Computed values

## rhombohedral KCdN3O6 in R3, no. 146
r²SCAN results
wavenumber of the highest-lying longitudinal polar phonon: 1396 cm^-1